Calculated properties

| Crystal | Symmetry | System | Theory | Result |
|---|---|---|---|---|
| Sn4Si4C3Ge5 | P1 | Ga substituting for Si (site 1 of 4), 1 in 8 | r2SCAN+SOC | mean density of states in a window of roughly ±0.4 eV centred on E$_{F}$ 0.091 states/eV per atom |
| L12 TiPd$_{3}$ | Pm$\bar{3}$m, No. 221 | - | HSEsol | mean density of states in a window of roughly ±0.4 eV centred on E$_{F}$ 0.471 states/eV per atom |
| Ni$_{3}$CuAl$_{4}$ | Pmmm, No. 47 | Au dopant on a Cu site, on 1 of 4 sublattice sites | optPBE-vdW | mean density of states in a window of roughly ±0.4 eV centred on E$_{F}$ 0.345 states/eV per atom |
| Au$_{2}$Ag$_{3}$In$_{2}$ | C2/m, No. 12 | - | BEEF-vdW | mean density of states in a window of roughly ±0.4 eV centred on E$_{F}$ 0.270 states/eV per atom |
| Sr$_{5}$Ag$_{3}$ | Fmmm, No. 69 | neutral vacant Sr site (4-fold site), periodic cell with 32 atoms | r²SCAN | mean density of states in a window of roughly ±0.4 eV centred on E$_{F}$ 0.682 states/eV per atom |
| Mg$_{2}$IrCu$_{3}$ | R$\bar{3}$m, No. 166 | neutral Mg antisite on the Ir site, periodic cell with 24 atoms | mBEEF | mean density of states in a window of roughly ±0.4 eV centred on E$_{F}$ 0.361 states/eV per atom |
| TaS$_{2}$ (tantalum disulfide) | R$\bar{3}$m, No. 166 | Sc dopant on a Ta site, 25% Sc doping | HSE06+D3(BJ) | mean density of states in a window of roughly ±0.4 eV centred on E$_{F}$ 0.240 states/eV per atom |
| Ta5Pd2 | I4/mmm | - | HSE | mean density of states in a window of roughly ±0.4 eV centred on E$_{F}$ 0.671 states/eV per atom |
| LiPd$_{2}$ | Fd$\bar{3}$m, No. 227 | - | HSE | mean density of states in a window of roughly ±0.4 eV centred on E$_{F}$ 0.362 states/eV per atom |
| Cd2Sn2Se3Te | P4mm | - | BEEF-vdW | mean density of states in a window of roughly ±0.4 eV centred on E$_{F}$ 0.191 states/eV per atom |
| ordered Sr$_{4.5}$Ca$_{0.5}$Si$_{3}$ | C2/m, No. 12 | Ba dopant on a Sr site (4-fold site), on 1 of 18 sublattice sites | GGA-PBEsol | mean density of states in a window of roughly ±0.4 eV centred on E$_{F}$ 0.513 states/eV per atom |
| Fe$_{3}$O$_{4}$ (iron(II,III) oxide) | Amm2, No. 38 | Bi dopant on a Fe site (site 1 of 2), on 1 of 18 sublattice sites | r²SCAN | mean density of states in a window of roughly ±0.4 eV centred on E$_{F}$ 0.238 states/eV per atom; spin polarization ratio near the Fermi energy -10.05 %; net spin magnetisation per cell 5.001 Bohr magnetons; highest spin magnetic moment among all atomic sites 3.904 Bohr magnetons |
| Ba2ScTiO6 | Fm-3m | neutral Ba vacancy, 30-atom cell | r²SCAN | mean density of states in a window of roughly ±0.4 eV centred on E$_{F}$ 0.498 states/eV per atom; spin polarization ratio near the Fermi energy -80.67 %; net spin magnetisation per cell 5 Bohr magnetons; highest spin magnetic moment among all atomic sites 0.369 Bohr magnetons |
| Zr3CN2 | P-6m2 | - | HSE12s | mean density of states in a window of roughly ±0.4 eV centred on E$_{F}$ 0.219 states/eV per atom |
| LaIr$_{3}$Ni$_{2}$ | P6/mmm, No. 191 | Pd dopant on a Ni site, on 1 of 12 sublattice sites | r²SCAN | mean density of states in a window of roughly ±0.4 eV centred on E$_{F}$ 0.858 states/eV per atom |
| ScTa$_{2}$Al$_{4}$ | I4/mmm, No. 139 | Zr dopant on a Ta site, on 1 of 8 sublattice sites | GGA-PBEsol | mean density of states in a window of roughly ±0.4 eV centred on E$_{F}$ 0.518 states/eV per atom |